Calculated properties

r²SCAN+rVV10 predicts that Zn2SiTe4 (#121) has an isochoric specific heat at 298 K of 0.246 J/(g K). r²SCAN+rVV10 and r²SCAN gives ZnSnSbP (#9) (remark: signs depend on the cell's orientation) a piezoelectric strain coefficient (d11) of -0.9 pC/N, a piezoelectric strain coefficient (d12) of -0.3 pC/N, a piezoelectric strain coefficient (d13) of 0.1 pC/N, a piezoelectric strain coefficient (d15) of 1.5 pC/N, a piezoelectric strain coefficient (d24) of -1.4 pC/N and a piezoelectric strain coefficient (d26) of 1.4 pC/N. hybrid DFT (HSE06) gives SrCr2(P2O7)2 (P-1) an electronic permittivity of 2.94, a refractive index of 1.72, a birefringence of 0.039, a reflectance below the gap of 0.069 and an electronic polarisability of 23.5 Å³ per formula unit. r²SCAN+U gives SrCo2(AsO4)2 (#2) a vibrational free energy (50 K) of 69 meV/atom, a vibrational free energy (100 K) of 67 meV/atom, a vibrational free energy (200 K) of 56 meV/atom, a vibrational free energy (298 K) of 38 meV/atom, a vibrational free energy (600 K) of -52 meV/atom and a vibrational free energy (1000 K) of -227 meV/atom. r²SCAN with spin–orbit coupling predicts that electrons in bismuth gallium sulfide (BiGa2S4) (#126) has a Seebeck coefficient at 300 K (doping 1e+18 per cm³) of -668 μV/K, a Seebeck coefficient at 300 K (doping 1e+19 per cm³) of -469 μV/K, a Seebeck coefficient at 300 K (doping 1e+20 per cm³) of -269 μV/K and a Seebeck coefficient at 300 K (doping 1e+21 per cm³) of -62 μV/K. DFT (r2SCAN) gives erbium copper antimonide (Er3Cu3Sb4) (#220) (evaluated at temperature T = 600 K) a frequency below which heat is carried in 100 nm grains (50%) of 41 cm-1 and a frequency below which heat is carried in 100 nm grains (90%) of 115 cm-1. r²SCAN+rVV10 gives TiAt2 (P-3m1) (at 300 K) a lattice thermal conductivity within one 100 nm grain (a) of 3.2 W/(m K), a lattice thermal conductivity within one 100 nm grain (b) of 3.2 W/(m K) and a lattice thermal conductivity within one 100 nm grain (c) of 0.55 W/(m K). DFT (r2SCAN) predicts that intermetallic BaPd3Zn2 (#191) has a plasma energy of 4.9 eV, a root mean square Fermi speed of 0.78 ×10⁶ m/s, a coupling weighted logarithmic mean phonon energy of 11 meV, a coupling weighted root mean square phonon energy of 14 meV, a lambda times mean square phonon energy of 41 meV² and a phonon energy below which half of lambda lies of 12 meV.